When Cl2 adsorbed on bare In0.5Ga0.5As(110) (coverage 0.69 per nm², intact) is calculated with r2SCAN+rVV10 (remark: the alloy is an ordered stand-in; at best metastable, as a reacted form is lower in r2SCAN+rVV10), the minimum Cl-Ga distance between adsorbate Cl and surface Ga is 2.36 Å and the largest Cl-Cl bond length change upon adsorption is 0.326 Å.